Fr2PdAs2 in Cmcm / r2SCAN+rVV10 shifted to the HSE06 gap / long-wavelength index of refraction 2.76 / ε∞ 7.61 / optical constant n at 589 nm 4.16 / long-wavelength Δn 0.261 / optical anisotropy Δn (589 nm) 1.769 / photon energy at which the direct absorption coefficient reaches 1 μm⁻¹ 1.96 eV
Nd2GeCl2 in No. 164 / r2SCAN+rVV10 shifted to the HSE06 gap / long-wavelength index of refraction 3.57 / ε∞ 12.7 / optical constant n at 589 nm 1.94 / long-wavelength Δn 1.135 / optical anisotropy Δn (589 nm) 1.756 / photon energy at which the direct absorption coefficient reaches 1 μm⁻¹ 0.79 eV